DFT results

ScTi2InN in P4/mmm by PET-OMat-S (machine-learned potential) -> formation energy -0.96 eV per atom
PdAuSn4 in P4/mmm by MS-B86bl -> formation energy -0.32 eV per atom
IrFeCaGe2 in F222, F222 ordering by PET-OMat-S (machine-learned potential) -> formation energy -0.49 eV per atom
Fe4IrPdGe2 in P-4m2 by SevenNet-l3i5 (machine-learned potential) (remark: doubtful: it relaxed to a cell whose proportions differ from the given one's by over 8%) -> formation energy -0.15 eV per atom
SnHfO4 in P4/nmm by WC (remark: doubtful: it includes the strain energy of another functional's geometry) -> formation energy -2.55 eV per atom
Zr2TiWSi4 in Pm by DFT-PBEsol -> formation energy -0.69 eV per atom
SnPbTe2 in Pmm2 by DFT-PBEsol -> formation energy -0.32 eV per atom
ordered Zr1.5Ti0.5Ta3Si4 in P1 by DFT-HSE06 (remark: doubtful: it includes the strain energy of another functional's geometry) -> formation energy -0.88 eV per atom
ordered Co3Al0.5Ga0.5Si2 in P6/mmm by DFT-PBEsol -> formation energy -0.52 eV per atom
ordered ScAl3As0.5P1.5 in Amm2 by DFT-r2SCAN -> formation energy -0.37 eV per atom
1T-Gd2CCl2 by HSE06+D3(BJ) (remark: doubtful: it includes the strain energy of another functional's geometry) -> formation energy -1.67 eV per atom
Mo2TiWTe8 in Imm2 by DFT (LDA) (remark: doubtful: it includes the strain energy of another functional's geometry) -> formation energy -0.24 eV per atom